Within r²SCAN with half a core hole, an O atom (neighbours Ga at 1.82 Å (which has 4 O), In at 2.05 Å (5 O), In at 2.15 Å (6 O); 1.91 Å from the defect) at an O vacancy (charge +2; the missing O was bonded to 2 In, 1 Ga and 1 Zn; nearest metals In at 2.3 Å, In at 2.6 Å, Zn at 2.7 Å, Ga at 2.7 Å and In at 3.4 Å) in amorphous In-Ga-Zn oxide (In:Ga:Zn = 2:3:1) (remark: such values missed their lab check; a learned potential made the glass) is found to have a shift of the onset of the O K-edge absorption (relative to the same atom without the defect) of 0.45 eV and a shift of the centroid of the O K-edge absorption (relative to the same atom without the defect) of 0.16 eV.
Within r²SCAN with half a core hole, a hydroxyl's O at interstitial H (charge +1) in amorphous In-Ga oxide (In:Ga = 1:2) (remark: such values missed their lab check; a learned potential made the glass; some sites aren't minima in HSE06; some sites include a lasting rearrangement of the glass) is found to have a shift of the onset of the O K-edge absorption (relative to the same atom without the defect, highest of 32 sites) of 2.92 eV, a scatter (1σ) of the shift of the onset of the O K-edge absorption (over 32 sites) of 0.46 eV, a shift of the onset of the O K-edge absorption (relative to the same atom without the defect, mean over the 7 sites where it's bonded to 2 Ga) of 2.10 eV, a shift of the onset of the O K-edge absorption (relative to the same atom without the defect, mean over the 7 sites where it's bonded to 2 In and 1 Ga) of 1.87 eV, a shift of the onset of the O K-edge absorption (relative to the same atom without the defect, mean over the 10 sites where it's bonded to 1 In and 1 Ga) of 1.84 eV and a shift of the onset of the O K-edge absorption (relative to the same atom without the defect, mean over the 4 sites where it's bonded to 1 In and 2 Ga) of 1.84 eV.
Within r²SCAN with half a core hole, an O atom (neighbours Ga at 1.83 Å (which has 4 O), Ga at 2.01 Å (5 O), In at 2.24 Å (5 O); 3.27 Å from the defect) at an O vacancy (charge 0; the missing O was bonded to 2 In and 2 Ga; nearest metals In at 2.0 Å, In at 2.0 Å, Ga at 2.1 Å, Ga at 2.5 Å and Ga at 3.1 Å) in amorphous In-Ga oxide (In:Ga = 1:5) (remark: such values missed their lab check; a learned potential made the glass) is found to have a shift of the onset of the O K-edge absorption (relative to the same atom without the defect) of -0.49 eV and a shift of the centroid of the O K-edge absorption (relative to the same atom without the defect) of 0.06 eV.
An O atom (of a hydroxyl; neighbours Ga at 1.87 Å (which has 5 O), Ga at 1.98 Å (5 O); H at 0.964 Å; 0.96 Å from the defect) at interstitial H (charge +1; as a hydroxyl; nearest metals Ga at 2.5 Å, Ga at 2.5 Å, Ga at 2.8 Å, Ga at 2.8 Å and In at 3.0 Å) in amorphous In-Ga-Zn-O (In:Ga:Zn = 1:4:1) was studied in LAK with a full core hole on r²SCAN geometries (remark: such values missed their lab check; a learned potential made the glass), where its shift of the onset of the O K-edge absorption (relative to the same atom without the defect) equals 1.81 eV and its shift of the centroid of the O K-edge absorption (relative to the same atom without the defect) equals 0.78 eV.
Within r²SCAN with a full core hole, an O atom (of a hydroxyl; neighbours Zn at 1.99 Å (which has 4 O), In at 2.15 Å (6 O); H at 0.986 Å; 0.99 Å from the defect) at interstitial H (charge +1; as a hydroxyl; nearest metals Zn at 2.3 Å, Zn at 2.5 Å, In at 2.7 Å, Ga at 2.9 Å and Ga at 3.0 Å) in amorphous In-Ga-Zn-O (In:Ga:Zn = 2:2:1) (remark: such values missed their lab check; a learned potential made the glass; includes a lasting rearrangement of the glass) is found to have a shift of the onset of the O K-edge absorption (relative to the same atom without the defect) of 1.21 eV and a shift of the centroid of the O K-edge absorption (relative to the same atom without the defect) of 1.04 eV.
An O atom (of a hydroxyl; neighbours Zn at 2.00 Å (which has 5 O), Zn at 2.00 Å (4 O), Zn at 2.02 Å (4 O); H at 1.022 Å; 1.02 Å from the defect) at interstitial H (charge +1; as a hydroxyl; nearest metals Zn at 2.4 Å, Zn at 2.4 Å, Zn at 2.4 Å, Zn at 2.5 Å and Zn at 2.5 Å) in a-In-Zn-O (cation ratio In:Zn = 1:5) was studied in r²SCAN with a full core hole (remark: such values missed their lab check; a learned potential made the glass), where its shift of the onset of the O K-edge absorption (relative to the same atom without the defect) equals 1.93 eV and its shift of the centroid of the O K-edge absorption (relative to the same atom without the defect) equals 1.34 eV.
An O atom (neighbours Zn at 1.90 Å (which has 4 O), Zn at 1.91 Å (4 O), Zn at 1.92 Å (4 O); 2.16 Å from the defect) at an O vacancy (charge 0; the missing O was bonded to 2 In and 2 Zn; nearest metals Zn at 2.1 Å, Zn at 2.2 Å, In at 2.3 Å, In at 2.6 Å and Zn at 3.3 Å) in a-In-Zn-O (cation ratio In:Zn = 1:2) was studied in r²SCAN with a full core hole (remark: such values missed their lab check; a learned potential made the glass), where its shift of the onset of the O K-edge absorption (relative to the same atom without the defect) equals -0.53 eV and its shift of the centroid of the O K-edge absorption (relative to the same atom without the defect) equals -0.07 eV.
Within r²SCAN with a full core hole, an O atom (of a hydroxyl; neighbours Ga at 1.98 Å (which has 5 O), In at 2.32 Å (5 O), In at 2.34 Å (5 O); H at 0.986 Å; 0.99 Å from the defect) at interstitial H (charge +1; as a hydroxyl; nearest metals Ga at 2.4 Å, In at 2.7 Å, In at 2.8 Å, Ga at 2.9 Å and Zn at 3.0 Å) in amorphous In-Ga-Zn-O (In:Ga:Zn = 2:1:1) (remark: such values missed their lab check; a learned potential made the glass) is found to have a shift of the onset of the O K-edge absorption (relative to the same atom without the defect) of 1.69 eV and a shift of the centroid of the O K-edge absorption (relative to the same atom without the defect) of 0.78 eV.
Within LAK with a full core hole on r²SCAN geometries, an O atom (neighbours In at 2.15 Å (which has 5 O), In at 2.19 Å (5 O), In at 2.23 Å (5 O), In at 2.62 Å (5 O); 1.94 Å from the defect) at an O vacancy (charge 0; the missing O was bonded to 4 In; nearest metals In at 2.0 Å, In at 2.1 Å, In at 2.3 Å, In at 2.4 Å and In at 3.5 Å) in a-In-Zn-O (cation ratio In:Zn = 5:1) (remark: such values missed their lab check; a learned potential made the glass; it may ionize in a larger cell) is found to have a shift of the onset of the O K-edge absorption (relative to the same atom without the defect) of -0.28 eV and a shift of the centroid of the O K-edge absorption (relative to the same atom without the defect) of -0.50 eV.
Within LAK with a full core hole on r²SCAN geometries, an O atom (neighbours Ga at 1.84 Å (which has 4 O), Ga at 1.97 Å (5 O), Zn at 2.03 Å (5 O), In at 2.64 Å (5 O); 2.25 Å from the defect) at an O vacancy (charge +2; the missing O was bonded to 1 In and 2 Ga; nearest metals Ga at 2.0 Å, In at 2.6 Å, Zn at 2.8 Å, Ga at 2.8 Å and Ga at 3.2 Å) in amorphous InGaZnO4 of low density (5.24 g/cm³) (remark: such values missed their lab check; a learned potential made the glass; includes a lasting rearrangement of the glass) is found to have a shift of the onset of the O K-edge absorption (relative to the same atom without the defect) of -0.24 eV and a shift of the centroid of the O K-edge absorption (relative to the same atom without the defect) of -0.22 eV.
An O atom (of a hydroxyl; neighbours Ga at 2.05 Å (which has 6 O), Ga at 2.12 Å (5 O), Ga at 2.19 Å (5 O); H at 0.979 Å; 0.98 Å from the defect) at interstitial H (charge +1; as a hydroxyl; nearest metals Ga at 2.5 Å, Ga at 2.5 Å, Ga at 2.6 Å, Ga at 2.8 Å and Ga at 2.8 Å) in glassy Ga<sub>2</sub>O<sub>3</sub> was studied in LAK with a full core hole on r²SCAN geometries (remark: such values missed their lab check; a learned potential made the glass), where its shift of the onset of the O K-edge absorption (relative to the same atom without the defect) equals 1.30 eV and its shift of the centroid of the O K-edge absorption (relative to the same atom without the defect) equals 0.55 eV.
Within LAK with a full core hole on r²SCAN geometries, an O atom (neighbours Zn at 2.00 Å (which has 4 O), Zn at 2.00 Å (4 O), Zn at 2.09 Å (4 O), In at 2.16 Å (5 O); 3.21 Å from the defect) at an O vacancy (charge 0; the missing O was bonded to 2 In and 2 Zn; nearest metals In at 1.5 Å, In at 2.0 Å, Zn at 2.5 Å, Zn at 2.9 Å and Zn at 3.0 Å) in a-In-Zn-O (cation ratio In:Zn = 1:3) (remark: such values missed their lab check; a learned potential made the glass; includes a lasting rearrangement of the glass) is found to have a shift of the onset of the O K-edge absorption (relative to the same atom without the defect) of 0.30 eV and a shift of the centroid of the O K-edge absorption (relative to the same atom without the defect) of 0.02 eV.
Within r²SCAN with half a core hole, an O atom (of a hydroxyl; neighbours In at 2.07 Å (which has 5 O), In at 2.14 Å (6 O); H at 0.976 Å; 0.98 Å from the defect) at interstitial H (charge +1; as a hydroxyl; nearest metals In at 2.6 Å, Ga at 2.6 Å, In at 2.8 Å, In at 3.1 Å and In at 3.1 Å) in amorphous In-Ga-Zn-O (In:Ga:Zn = 3:2:1) (remark: such values missed their lab check; a learned potential made the glass; includes a lasting rearrangement of the glass) is found to have a shift of the onset of the O K-edge absorption (relative to the same atom without the defect) of 0.84 eV and a shift of the centroid of the O K-edge absorption (relative to the same atom without the defect) of 1.29 eV.
Within LAK with a full core hole on r²SCAN geometries, an O atom (neighbours Zn at 1.92 Å (which has 4 O), Zn at 2.02 Å (4 O), In at 2.16 Å (5 O), Zn at 2.16 Å (4 O); 2.25 Å from the defect) at an O vacancy (charge 0; the missing O was bonded to 3 In and 1 Zn; nearest metals In at 1.9 Å, Zn at 2.3 Å, In at 2.4 Å, In at 2.5 Å and Zn at 2.8 Å) in amorphous In-Ga-Zn-O (In:Ga:Zn = 2:1:3) (remark: such values missed their lab check; a learned potential made the glass; it may ionize in a larger cell) is found to have a shift of the onset of the O K-edge absorption (relative to the same atom without the defect) of -0.13 eV and a shift of the centroid of the O K-edge absorption (relative to the same atom without the defect) of -0.46 eV.
An O atom (neighbours Ga at 1.88 Å (which has 4 O), Zn at 2.14 Å (4 O), In at 2.14 Å (5 O), In at 2.18 Å (6 O); 2.6 Å from the defect) at an O vacancy (charge 0; the missing O was bonded to 2 In and 2 Zn; nearest metals Zn at 1.4 Å, Zn at 1.5 Å, In at 2.4 Å, In at 2.6 Å and Zn at 3.6 Å) in amorphous In-Ga-Zn oxide (In:Ga:Zn = 3:1:1) was studied in LAK with a full core hole on r²SCAN geometries (remark: such values missed their lab check; a learned potential made the glass), where its shift of the onset of the O K-edge absorption (relative to the same atom without the defect) equals -0.33 eV and its shift of the centroid of the O K-edge absorption (relative to the same atom without the defect) equals -0.06 eV.
Within r²SCAN with half a core hole, an O atom (of a hydroxyl; neighbours In at 2.24 Å (which has 6 O), In at 2.40 Å (6 O), In at 2.47 Å (6 O); H at 0.977 Å; 0.98 Å from the defect) at interstitial H (charge +1; as a hydroxyl; nearest metals In at 2.4 Å, In at 2.6 Å, In at 2.6 Å, In at 2.8 Å and In at 2.9 Å) in amorphous In-Ga oxide (In:Ga = 3:1) (remark: such values missed their lab check; a learned potential made the glass) is found to have a shift of the onset of the O K-edge absorption (relative to the same atom without the defect) of 1.86 eV and a shift of the centroid of the O K-edge absorption (relative to the same atom without the defect) of 1.40 eV.